{"formula": "amorphous InGaZnO4 with 6.9 OH per nm²", "case": "band of the Ga-O stretch of OH bonded to Ga (one mode per cell) at the reacting site after the step O-SiH2(NEt2)* + H2O → O-SiH2(OH)* + HNEt2 (earlier: SiH2(NEt2)2 binds at O-H and loses NEt2 as HNEt2), 1.2 nm² cell", "xc": "DFT (PBEsol)", "remark": "one small patch, and a learned potential made the glass; the product may have lower forms", "⟨d⟩ of the stretching bonds [Å]": 1.838}
{"formula": "α-cristobalite SiO2(101) surface with 4.9 single silanol groups per nm²", "case": "band of the O-H stretch of weakly hydrogen-bonded OH bonded to Si (the highest in wavenumber of 3 such; one mode per cell) at the reacting site after the step O-H* + HfI4 → O-HfI3* + HI, 1.6 nm² cell", "xc": "DFT (PBEsol)", "remark": "the product may have lower forms", "⟨d⟩ of the stretching bonds [Å]": 0.977}